Formula & Space group & Functional & C33 [GPa] & C44 [GPa] & C66 [GPa] & measured \\
\hline
magnesium plumbide & Fm-3m, cubic & r2SCAN meta-GGA & 80.0 & 36.4 & 36.4 & C44 30.9 GPa \\